An ordered monolayer of the aminosilane C14H16F17NSi (O-H* + R-SiMe2(NMe2) → O-SiMe2R* + HNMe2, R = 1H,1H,2H,2H-perfluorodecyl) on (0001)-oriented alpha-quartz SiO<sub>2</sub> substrate with 9.7 geminal surface hydroxyls per nm² (grafting density 1.95 molecules/nm², 2 per simulation cell) was studied in optB88-vdW on rev-vdW-DF2 geometries (remark: not checked against measurements), where its SAM formation energy per molecule vs the unfunctionalized surface and gas-phase precursor (negative if exothermic) equals -1.64 eV.